Calculated properties

gas-phase oxidative-addition pathway from Pt(CH2CHCH2)2 + CH3CH2I to Pt(CH2CHCH2)2(C2H5)I; ωB97X-D3(BJ); distance in the product between the formerly bonded C and I atoms 3.28 Å; Mayer bond order of the broken C-I bond in the product 0.03; d(Pt–C) of the new bond in the product 2.10 Å; Pt-C Mayer BO (bond formed, product) 0.82; d(Pt–I) of the new bond in the product 2.65 Å; Pt-I Mayer BO (bond formed, product) 0.77
Ga-Zn-O in the amorphous phase (Ga:Zn at. ratio 1:1), O atom (of a hydroxyl; neighbours Zn at 1.92 Å (which has 3 O), Zn at 1.96 Å (4 O), Zn at 2.38 Å (6 O); H at 0.977 Å; 0.98 Å from the defect) at interstitial H (charge -1; as a hydroxyl; nearest metals Zn at 2.4 Å, Zn at 2.5 Å, Ga at 2.6 Å, Ga at 2.7 Å and Zn at 2.7 Å); HSE06 on r2SCAN geometries (remark: such values missed their lab check; a learned potential made the glass; metals trap two of the electrons; includes a lasting rearrangement of the glass); ¹⁷O quadrupole coupling C_Q (eQV_zz/h) -5.17 MHz; EFG tensor asymmetry 0.46
zinc-blende GaAs in F-43m, Au on Ga's site, in its lowest form at each charge; HSE (remark: the spin is unsure); lowest eigenvalue of the elastic dipole tensor in charge state 0 (positive for lattice expansion) -1.0 eV; middle principal value of the elastic dipole tensor P_ij at q = 0 (positive = expands the crystal) -0.1 eV; largest principal value of the elastic dipole tensor in charge state 0 (positive for lattice expansion) 6.4 eV
HfSiO4 in I41/amd, vacancy of O next to interstitial H, charge -1, atom: Si with 3 O at 1.68 to 1.71 Å, 1.4 Å from the defect; r²SCAN (remark: the vacancy's electrons may be shared out unevenly); net Bader charge on Si in the ground state 1.94 e; Δq_Bader(Si) relative to the pristine bulk -1.25 e
θ-TaN(0001), with a full layer of NH in the places of the next N, Cl atom (in ClMoO2; bonded to Mo; accepting 2 H bonds from N) of the adsorbed product of the step N-H* + MoO2Cl2 → N-MoO2Cl* + HCl, adsorbed at an areal density of 1.12/nm²; RPBE ΔSCF on r2SCAN+rVV10 geometries (remark: not checked against measurements; an idealized termination; the program warned about the relaxation's electronic state; the slab is probably too thin, so it may be 0.4 eV off; the product may have lower forms); Cl 2p3/2 binding energy shift relative to Cl bonded to Mo in gas-phase MoO2Cl2 (work function of the adsorbate-free surface added) -4.57 eV
GeTe in R3m, polar rhombohedral structure, in shear on (11-20) along [-1101], other stresses relaxed; r²SCAN (remark: not checked against measurements; the structure may change to another form before the highest stress); engineering shear strain γ at the ideal shear strength 11.3 %
hydroxylated (0001) surface of α-Al2O3 at a bridging OH coverage of 15.3 nm⁻², band of the bend of OH bonded to two Al (mixed with the bend of OH bonded to two Al and Hf; the lower in wavenumber of 2 such; one mode per cell) at the reacting site after the step O-H* + HfBr4 → O-HfBr3* + HBr, cell area 1.4 nm²; rev-vdW-DF2 (remark: such values missed their lab check in r2SCAN+rVV10; the product may have lower forms); harmonic vibrational wavenumber ν̃ 834 cm^-1
gas-phase ligand exchange Si(CH3)3(N(CH3)2) + PH3 → CH3Si(CH3)2PH2 + HN(CH3)2; CCSD(T)//ωB97X-D3(BJ); H(products) − H(reactants) at 298 K 38.9 kJ/mol
Si(100)-(2×1), with one OH and one H on each dimer, and every OH on the same side of the row, band of the O-H stretch of hydrogen-bonded OH bonded to Si (one mode per cell) at the reacting site before the step O-H* + O-MoO2Cl* → (O)2MoO2* + HCl (earlier: MoO2Cl2 binds at O-H and loses Cl as HCl), 1.2 nm² cell; r2SCAN+rVV10; harmonic vibrational wavenumber ν̃ 3566 cm^-1; harmonic frequency ω of the deuterated analog (D for H) 2598 cm^-1
OH-terminated bixbyite In2O3(111) with a bridging OH density of 3.4 nm⁻², Ga atom (in C4H10Ga; bonded to 2 C, and to 2 O of the surface) of the adsorbed product of the step O-H* + GaEt3 → O-GaEt2* + C2H6, adsorbed at an areal density of 0.56/nm²; r2SCAN+rVV10 (remark: the product may have lower forms); Ga-C bond length (min) 1.97 Å; longest Ga-C bond distance 1.98 Å; shortest Ga(adsorbate)–O(surface) bond length 1.93 Å; distance from Ga to the farthest surface O atom bonded to it 1.97 Å; z coordinate relative to the highest non-hydrogen atom of the slab without adsorbate 1.4 Å
reaction Ni(CH2CHCH2)(Cp)* → Ni(CH2CHCH)(Cp)* + H* on Ni/Si-terminated NiSi(111) precovered with 4.3 I per nm², surface cell area 1.16 nm²; optB88-vdW//rev-vdW-DF2 (remark: the same calculation in rev-vdW-DF2 missed its lab check on clean surfaces' barriers; the layer rearranges into a higher form than its reference, and a lower one may exist; any barrier to entering the layer is left out); energy of the activated complex relative to the reactant in the gas phase 0.04 eV
cubic Y2O3 in Ia-3, zirconium–zirconium defect pair (Zr_{Y}–Zr_{Y}), lowest formation energy configuration for each q; HSE (remark: not checked against measurements); change in defect formation energy at -1.5% volumetric strain under hydrostatic deformation, charge state 0 -135 meV; change in defect formation energy at +1.5% volumetric strain under hydrostatic deformation, charge state 0 120 meV; change in defect formation energy at -2% biaxial strain in the (001) plane, most favorable orientation, charge state 0 -206 meV; change in defect formation energy at +2% biaxial strain in the (001) plane, most favorable orientation, charge state 0 129 meV; strain-induced shift in formation energy for the lowest-energy defect orientation, uniaxial stress along [110], -1% strain, q = 0 -66 meV; strain-induced shift in formation energy for the lowest-energy defect orientation, uniaxial stress along [110], +1% strain, q = 0 6 meV
reaction SiCl2SiCl3* → SiCl3* + SiCl2* on Si/Ti-terminated C54-TiSi2(131) (axes a < b < c); RPBE//rev-vdW-DF2 (remark: not checked against measurements); energy change of the surface reaction, each species adsorbed on its own -1.28 eV
wurtzite BeO in P63mc, B on O's site, charge -3, no free-carrier scattering, 1e20 defects/cm³; HSE06 (partly with r2SCAN force constants) + T-matrix and Boltzmann transport (remark: the same calculation in r2SCAN missed its lab check on dopants that give free carriers; the defect's scattering is probably a little low); average inverse relaxation time for phonon-defect scattering at 3 THz (force-constant change ΔK only) 1.6 ns⁻¹; average inverse relaxation time for phonon-defect scattering at 4 THz (force-constant change ΔK only) 5.9 ns⁻¹; average inverse relaxation time for phonon-defect scattering at 6 THz (force-constant change ΔK only) 54 ns⁻¹; average inverse relaxation time for phonon-defect scattering at 8 THz (force-constant change ΔK only) 150 ns⁻¹; average inverse relaxation time for phonon-defect scattering at 12 THz (force-constant change ΔK only) 220 ns⁻¹; average inverse relaxation time for phonon-defect scattering at 16 THz (force-constant change ΔK only) 260 ns⁻¹
a single Al adatom on Fe(100); r2SCAN+rVV10 (remark: this method missed its lab check on metal adatoms); energy of adsorption from the free atom (negative for stable adsorption) -4.001 eV
(-111) surface of monoclinic ZrO2, hydroxylated with 4.5 bridging OH per nm², reaction O-Zr(NEt2)3* + H2O → O-Zr(NEt2)2(OH)* + HNEt2 (co-reactant's ligand exchange; following O-H* + Zr(NEt2)4 → O-Zr(NEt2)3* + HNEt2; the grafted Zr is bonded to two O of the surface), 1.33 nm² supercell; r2SCAN+rVV10; saddle-point distance R(H···N) of the bond formed in the reaction 1.38 Å; saddle-point distance R(Zr···O) of the bond formed in the reaction 2.39 Å; TS bond length of the scissile O-H bond 1.15 Å; TS bond length of the scissile Zr-N bond 2.28 Å; lower bound on the magnitude of the TS imaginary frequency 660 cm^-1
CH3OH* → CH3* + OH* on C6H6-precovered Mo(321) (1.2 C6H6/nm²), surface cell area 1.67 nm²; r2SCAN+rVV10//rev-vdW-DF2 (remark: the same calculation in rev-vdW-DF2 missed its lab check on clean surfaces' barriers; the clean surface's cell may differ in width); change in apparent activation energy relative to the clean surface, both measured from the gas phase 0.09 eV
normal near-interface Si-Si bond with Cl introduced at the site in model 2 of the SiO2/Si(001) stack, depth in Si = 1.9 Å, relative to interface 1; HISS (remark: one site in one model; the defect moves or rebonds away from this site; its rebonding leaves an atom further out short of a bond; not checked against measurements); detachment energy of chlorine as a free atom, with the charge state staying at 0 1.60 eV; dissociation energy to release a free Cl atom with the Fermi level at midgap of Si (positive if bound) 1.60 eV
amorphous In-Ga-Zn-O (In:Ga:Zn = 1:3:2), O atom (bonded to 2 In and 1 Zn at 1.86 to 2.09 Å), quenched sample no. 6, free of defects; HSE06 on r2SCAN geometries (remark: such values missed their lab check; a learned potential made the glass); ¹⁷O quadrupole coupling C_Q (eQV_zz/h) 4.50 MHz
hydroxylated rutile-phase SnO2(110) bearing 4.7 terminal and 4.7 bridging OH groups per nm², reaction O-GaEt2* + H2O → O-GaEt(OH)* + C2H6 (co-reactant's ligand exchange; following O-H* + GaEt3 → O-GaEt2* + C2H6; the grafted Ga is bonded to one O and one OH of the surface), 1.29 nm² surface cell; r2SCAN+rVV10 (remark: sensitive to the slab's thickness); bond distance of the new Ga-O bond in the product state 1.84 Å; bond distance of the new H-O bond in the product state 1.06 Å
amorphous In-Ga-Zn-O (In:Ga:Zn = 5:1:6), O atom (bonded to 3 In and 1 Ga; 3.87 Å from the defect) at an O vacancy (charge 0; the missing O was bonded to 3 In; nearest metals In at 1.5 Å, In at 2.2 Å, In at 2.6 Å, In at 3.5 Å and Zn at 3.5 Å); LAK on r2SCAN geometries (remark: such values missed their lab check; a learned potential made the glass; includes a lasting rearrangement of the glass; the sign means little, as η is near 1); ¹⁷O quadrupole coupling C_Q (eQV_zz/h) 1.81 MHz
Si-substituted cubic BN (F-43m) ([Si] = 2.7×10²¹ cm⁻³, 3.12% of B sites), periodic charge-neutral doping, pristine r2SCAN lattice constants, SOC not included; LAK on r2SCAN geometries (remark: the same calculation in HSE06 missed its lab check); optical effective mass of the undoped host in the rigid-band approximation at the same electron concentration 0.450 m_e; unscreened plasma energy E_p for an equal density of conduction electrons in the frozen band structure of the undoped crystal 2.85 eV
C adatom on bare NiAl(110); r2SCAN+rVV10 (remark: not checked against measurements); energy of adsorption from the free atom (negative for stable adsorption) -6.751 eV
elementary step *HCOOH → *HCOO + *H on Rh(211) in the presence of 1.7 adsorbed MeCp per nm², surface cell area 1.78 nm²; harmonic transition-state theory on optB88-vdW//rev-vdW-DF2 (remark: the same calculation in rev-vdW-DF2 missed its lab check on clean surfaces' barriers; the layer has a lower arrangement that the search missed; any barrier to entering the layer is left out); common logarithm of the reaction probability per surface collision from the gas phase at 300 °C, layer blocking not included 0.0
reaction MoH2Cp2* → MoHCp2* + H* on Si-terminated tetragonal MoSi2(112) precovered with 4.8 I per nm², surface cell area 1.65 nm²; rev-vdW-DF2 (remark: this method missed its lab check on clean surfaces' barriers; the surface itself rearranges; the layer rearranges into a higher form than its reference, and a lower one may exist; the clean surface was searched harder than the layer); change in apparent activation energy relative to the clean surface, both measured from the gas phase 0.69 eV
glassy Zr2Al2O7, reaction Al-O + H2 → Al-H + H-O of one molecule with one Al-O bond, one 1.81 Å bond screened for low product energy, nearest neighbours 5 O for the attacked Al and 2 Al plus 1 Zr for the leaving O, whose remaining bonds lie 104° and 136° from this one; PBE0-D3(BJ) on r2SCAN+rVV10 geometries (remark: a learned potential made the glass); calculated band gap at Γ of the host cell before the molecule is added 6.10 eV; calculated Γ-point electronic gap of the cell in the initial state (molecule in place, not yet reacted) 6.14 eV
a shorted capacitor of wurtzite Al0.67Sc0.33N (0001) between Ru(0001) electrodes, 8 cation planes thick, ordered alloy with zigzag chains of the rarer cation, hcp Ru strained to fit the film, abrupt single-domain model, polarized from bottom to top, with one N moved from the film's outermost layer into the electrode at the top interface, one per 83 Å², neutral cell, planes counted from the interface that the polarization points away from; r2SCAN+rVV10 (remark: not checked against measurements); ΔE_band relative to E_F at cation plane no. 1 (defective − defect-free) -0.02 eV; ΔE_band relative to E_F at cation plane no. 2 (defective − defect-free) -0.06 eV; ΔE_band relative to E_F at cation plane no. 3 (defective − defect-free) -0.11 eV; ΔE_band relative to E_F at cation plane no. 4 (defective − defect-free) -0.17 eV; ΔE_band relative to E_F at cation plane no. 5 (defective − defect-free) -0.25 eV; ΔE_band relative to E_F at cation plane no. 6 (defective − defect-free) -0.28 eV
tetragonal (P42/nmc) ZrO2 with Si on 3.12% of the cation sites and Sn on 3.12% of the cation sites, stress-free, one quasi-random Zr30SiSnO64 cell; r2SCAN+rVV10 (remark: this method missed its lab check); E − E_Pca2_1 -19.1 meV per formula unit
Fe_5 cluster on the clean TiC(100) surface, no reaction with the surface; RPBE (remark: the same calculation in r2SCAN+rVV10 missed its lab check; its magnetic state differs between methods); total energy difference, heaped or upright configuration minus flat-lying configuration -0.59 eV
Ga-Zn-O in the amorphous phase (Ga:Zn at. ratio 1:5), O atom (bonded to 1 Ga and 3 Zn at 1.88 to 2.01 Å), quenched sample no. 3, free of defects; r²SCAN (remark: such values missed their lab check; a learned potential made the glass); ¹⁷O quadrupole coupling C_Q (eQV_zz/h) 1.49 MHz; EFG tensor asymmetry 0.59
2H-WSe2, titanium atom occupying a tungsten lattice site, M_tot = 0 μ_B at q = 0, M_tot = 1 μ_B at q = -1; HSE (remark: the spin is unsure; such barriers missed their lab check, and real ones can be far lower); Marcus activation energy for hole capture by the defect in charge state -1 0.27 eV
In-Zn-O in the amorphous phase (In:Zn at. ratio 1:2), In atom (bonded to 5 O; 3.19 Å from the defect) at interstitial H (charge -1; as H on metal; nearest metals In at 1.9 Å, Zn at 2.0 Å, In at 2.2 Å, In at 3.2 Å and In at 3.2 Å); r²SCAN (remark: such values missed their lab check, which had only other elements; a learned potential made the glass; usually not the lowest form at this charge); C_Q(¹¹⁵In) -278 MHz; EFG tensor asymmetry 0.72